Within EAM (force field), rhombohedral CoPt₃Ni₃ (space group R3m) is found to have a lowest q = 0 optical phonon frequency ν_opt (minus sign if imaginary) of 36.13 cm⁻¹.
Within DFT (PBEsol), tetragonal Ta₈Co (space group I4/mmm) is found to have a lowest q = 0 optical phonon frequency ν_opt (minus sign if imaginary) of 87.48 cm⁻¹.
Within SevenNet-l3i5 (machine-learned potential), tetragonal VWGe₄ (space group P4/mmm) is found to have a lowest q = 0 optical phonon frequency ν_opt (minus sign if imaginary) of 92.89 cm⁻¹.
Within MACE-MPA-0 (machine-learned potential), V2MoGe6 (space group C222) is found to have a lowest q = 0 optical phonon frequency ν_opt (minus sign if imaginary) of 112.8 cm⁻¹.
Within PET-MAD-S 1.6 (machine-learned potential), CaCu4Zn4 (space group I4/m) is found to have a lowest q = 0 optical phonon frequency ν_opt (minus sign if imaginary) of 60.88 cm⁻¹.
Within DFT (PBEsol), Ti2V2C3N (space group R-3m) is found to have a lowest q = 0 optical phonon frequency ν_opt (minus sign if imaginary) of 170.2 cm⁻¹.
tetragonal CaRhPtGa₂ (space group P4/nmm) was studied in MACE-MPA-0 (machine-learned potential), where its lowest q = 0 optical phonon frequency ν_opt (minus sign if imaginary) equals 41.62 cm⁻¹.
trigonal CsCdTlCl₆ (space group P312) was studied in MACE-MPA-0 (machine-learned potential), where its lowest q = 0 optical phonon frequency ν_opt (minus sign if imaginary) equals 27.54 cm⁻¹.
monoclinic Ti₄TaRu (space group C2/m) was studied in DFT (PBEsol), where its lowest q = 0 optical phonon frequency ν_opt (minus sign if imaginary) equals 121.1 cm⁻¹.
Within DFT (PBEsol), MgLaCuZn (space group F-43m) is found to have a lowest q = 0 optical phonon frequency ν_opt (minus sign if imaginary) of 85.61 cm⁻¹.
Within SevenNet-0 (machine-learned potential), rhombohedral ScInSe₂ (space group R3̄m) is found to have a lowest q = 0 optical phonon frequency ν_opt (minus sign if imaginary) of 36.17 cm⁻¹.
V2Ru3Ge2 (space group R3m) was studied in PET-OMAD-S (machine-learned potential), where its lowest q = 0 optical phonon frequency ν_opt (minus sign if imaginary) equals 127.3 cm⁻¹.
trigonal TaNbCN (space group P3m1) was studied in MACE-MPA-0 (machine-learned potential), where its lowest q = 0 optical phonon frequency ν_opt (minus sign if imaginary) equals 130.5 cm⁻¹.
Within MEAM (force field), monoclinic MnFe₂Ni₃ (space group C2/m) is found to have a lowest q = 0 optical phonon frequency ν_opt (minus sign if imaginary) of 130.5 cm⁻¹.
tetragonal yttrium fluoroselenide (space group P4/nmm) was studied in SevenNet-0 (machine-learned potential), where its lowest q = 0 optical phonon frequency ν_opt (minus sign if imaginary) equals 85.01 cm⁻¹.
orthorhombic W₅Ag₃ (space group Immm) was studied in EAM (force field) (remark: doubtful: it relaxed to a cell whose proportions differ from the given one's by over 8%), where its lowest q = 0 optical phonon frequency ν_opt (minus sign if imaginary) equals 50.26 cm⁻¹.
monoclinic Co₂Pt₂Ni₅ (space group C2/m) was studied in PET-OMat-S (machine-learned potential), where its lowest q = 0 optical phonon frequency ν_opt (minus sign if imaginary) equals 111.1 cm⁻¹.
Within DFT (PBEsol), orthorhombic Au₃In₂Sb (space group Cmcm) is found to have a lowest q = 0 optical phonon frequency ν_opt (minus sign if imaginary) of 32.58 cm⁻¹.
Within DFT (PBEsol), monoclinic Ru₄NiSi₅ (space group C2/m) is found to have a lowest q = 0 optical phonon frequency ν_opt (minus sign if imaginary) of 86.27 cm⁻¹.
Within PET-OMat-S (machine-learned potential), trigonal Y₃Sb₂S (space group P3̄m1) is found to have a lowest q = 0 optical phonon frequency ν_opt (minus sign if imaginary) of 83.40 cm⁻¹.
monoclinic Co₂AgCu₂Al₅ (space group Cm) was studied in PET-OMat-S (machine-learned potential), where its lowest q = 0 optical phonon frequency ν_opt (minus sign if imaginary) equals 84.53 cm⁻¹.
hexagonal LaPdSi (space group P6₃/mmc) was studied in PET-OMat-S (machine-learned potential), where its lowest q = 0 optical phonon frequency ν_opt (minus sign if imaginary) equals 62.70 cm⁻¹.
Cd5S2Se2Te (space group Cm) was studied in Stillinger-Weber (force field), where its lowest q = 0 optical phonon frequency ν_opt (minus sign if imaginary) equals 59.26 cm⁻¹.
Within DFT (PBEsol), La2FeAlO6 (space group I4/m) (remark: not the ground state) is found to have a lowest q = 0 optical phonon frequency ν_opt (minus sign if imaginary) of -72.20 cm⁻¹.